Simulation summary

Hf5Ti3Ru2 [P1] | r²SCAN | calculated band gap Eg: 0.00 eV